DFT results

SnGeSi$_2$O$_8$ (#35) was studied in DFT-LDA, where its E$_f$ equals -2.53 eV atom⁻¹.

Measurements on Ta2C (P-3m1) find a formation enthalpy of -48.5 kcal/mol (298 K). Within r²SCAN, Ta$_2$C (#162) is found to have an E$_f$ of -0.67 eV atom⁻¹.

LaRhGe (I41md) was studied in SCAN+rVV10 (remark: doubtful: it includes the strain energy of another functional's geometry), where its E$_f$ equals -1.02 eV atom⁻¹.

Within DFT-LDA, BAl$_2$N$_3$ (#36) is found to have an E$_f$ of -1.49 eV atom⁻¹.

Within r2SCAN+D3(BJ), BiOF (#156) is found to have an E$_f$ of -1.65 eV atom⁻¹.

Sr$_2$PtAuN (#123) was studied in r²SCAN, where its E$_f$ equals -0.79 eV atom⁻¹.

Within r²SCAN, Ta$_2$CSb (#194) is found to have an E$_f$ of -0.37 eV atom⁻¹.

Within HSE, La$_4$YSi$_2$O$_{12}$ (#8) is found to have an E$_f$ of -3.16 eV atom⁻¹.

Within HSE, ZrRu$_2$N$_3$ (#123) (remark: doubtful: it includes the strain energy of another functional's geometry) is found to have an E$_f$ of -0.19 eV atom⁻¹.

Hg$_2$Mg$_2$Se$_3$Te (#115) was studied in PET-OMat-S (machine-learned potential), where its E$_f$ equals -0.69 eV atom⁻¹.

MgY$_2$Ag (#225) was studied in GGA-PBEsol, where its E$_f$ equals -0.17 eV atom⁻¹.

Within PET-OMat-S (machine-learned potential), Pd$_4$Au (#12) is found to have an E$_f$ of -0.02 eV atom⁻¹.